DFT results

DFT-r2SCAN run on Ca2RhAuN (space group P4/mmm) finished: mean atomic volume = 18.9 Å3/atom